Simulation summary

HISS run on diamond cubic Si (Fd-3m), Zn on Si's site next to interstitial Si, net spin 0 μB at charge +2 and 1 μB at charge +1 (remark: it has rearranged away from the named sites; such values missed their lab check) finished: relaxation energy in charge state +2, from the equilibrium geometry of charge state +1 = 0.01 eV, S_HR in charge state +2, from the geometry of charge state +1 = 0.33, effective phonon energy ħΩ in charge state +2, along the +2/+1 configuration coordinate = 35 meV, relaxation energy in charge state +1, from the equilibrium geometry of charge state +2 = 0.01 eV, S_HR in charge state +1, from the geometry of charge state +2 = 0.32, effective phonon energy ħΩ in charge state +1, along the +2/+1 configuration coordinate = 35 meV
HISS run on β-silicon nitride (P6₃/m), Si(N)–B(Si) pair, on N bonded to 3 Si at 1.74 Å on average, magnetization 1 μB per cell at charge -1 and 0 μB per cell at charge -2, not the lowest-energy form at charge -1 (remark: one charge is never the lowest (negative U); the same atoms are lower as another defect; such values missed their lab check) finished: relaxation energy in charge state -1, from the equilibrium geometry of charge state -2 = 0.97 eV, S_HR in charge state -1, from the geometry of charge state -2 = 26, effective phonon energy ħΩ in charge state -1, along the -1/-2 configuration coordinate = 31 meV, relaxation energy in charge state -2, from the equilibrium geometry of charge state -1 = 0.96 eV, S_HR in charge state -2, from the geometry of charge state -1 = 24, effective phonon energy ħΩ in charge state -2, along the -1/-2 configuration coordinate = 33 meV
HISS run on zinc-blende silicon carbide, Co(Si) center, M_tot = 4 μ_B at q = -1, M_tot = 3 μ_B at q = -2 (remark: the spin is unsure; such values missed their lab check) finished: relaxation energy in charge state -1, from the equilibrium geometry of charge state -2 = 0.29 eV, S_HR in charge state -1, from the geometry of charge state -2 = 3.2, effective phonon energy ħΩ in charge state -1, along the -1/-2 configuration coordinate = 84 meV, relaxation energy in charge state -2, from the equilibrium geometry of charge state -1 = 0.29 eV, S_HR in charge state -2, from the geometry of charge state -1 = 3.2, effective phonon energy ħΩ in charge state -2, along the -1/-2 configuration coordinate = 84 meV
HISS run on monoclinic gallium(III) oxide, Zn(Ga) center, on Ga bonded to 4 O at 1.84 Å on average, magnetization 1 μB per cell at charge 0 and 0 μB per cell at charge -1, not the lowest-energy form at charge -1 (remark: such values missed their lab check) finished: relaxation energy in charge state 0, from the equilibrium geometry of charge state -1 = 1.33 eV, S_HR in charge state 0, from the geometry of charge state -1 = 36, effective phonon energy ħΩ in charge state 0, along the 0/-1 configuration coordinate = 32 meV, relaxation energy in charge state -1, from the equilibrium geometry of charge state 0 = 1.51 eV, S_HR in charge state -1, from the geometry of charge state 0 = 36, effective phonon energy ħΩ in charge state -1, along the 0/-1 configuration coordinate = 37 meV
HISS run on monoclinic hafnia (P2₁/c), Feᵢ center, M_tot = 3 μ_B at q = +1, M_tot = 2 μ_B at q = 0 (remark: from an extrapolated curve; such values missed their lab check) finished: relaxation energy in charge state 0, from the equilibrium geometry of charge state +1 = 1.12 eV
HISS run on wurtzite aluminum nitride, S(N) center, M_tot = 0 μ_B at q = +1, M_tot = 1 μ_B at q = 0 (remark: such values missed their lab check) finished: relaxation energy in charge state +1, from the equilibrium geometry of charge state 0 = 1.53 eV, S_HR in charge state +1, from the geometry of charge state 0 = 26, effective phonon energy ħΩ in charge state +1, along the +1/0 configuration coordinate = 56 meV, effective phonon energy ħΩ in charge state 0, along the +1/0 configuration coordinate = 58 meV, emission bandwidth at 0 K for hole capture by a center of charge 0 = 0.74 eV
DFT-r2SCAN run on wurtzite gallium(III) nitride, Gaᵢ–P(N) pair, net magnetization 0 μB (q = +3), 1 μB (q = +2), metastable geometry for q = +3 (remark: one charge is never the lowest (negative U); such values missed their lab check) finished: relaxation energy in charge state +3, from the equilibrium geometry of charge state +2 = 0.78 eV, S_HR in charge state +3, from the geometry of charge state +2 = 31, effective phonon energy ħΩ in charge state +3, along the +3/+2 configuration coordinate = 21 meV, relaxation energy in charge state +2, from the equilibrium geometry of charge state +3 = 0.63 eV, S_HR in charge state +2, from the geometry of charge state +3 = 29, effective phonon energy ħΩ in charge state +2, along the +3/+2 configuration coordinate = 17 meV
DFT-r2SCAN run on quartz (silicon dioxide) (P3₂21), Va(O)–C(O) pair, M_tot = 1 μ_B at q = +1, M_tot = 2 μ_B at q = 0 (remark: the spin is unsure; a lower electronic state was found; such values missed their lab check) finished: relaxation energy in charge state +1, from the equilibrium geometry of charge state 0 = 2.07 eV, relaxation energy in charge state 0, from the equilibrium geometry of charge state +1 = 2.78 eV
DFT-HSE06 run on zinc-blende Ge₀.₅Si₀.₅, F(Ge) center (remark: unreliable, as a larger cell changes the relaxation energy greatly) finished: reorganisation energy λ for electron capture by a centre of charge 0 = 0.51 eV
DFT-HSE06 run on h-boron nitride (P6₃/mmc), B(N) center, M_tot = 1 μ_B at q = -1, M_tot = 0 μ_B at q = -2 (remark: such values missed their lab check) finished: relaxation energy in charge state -1, from the equilibrium geometry of charge state -2 = 1.18 eV, relaxation energy in charge state -2, from the equilibrium geometry of charge state -1 = 0.90 eV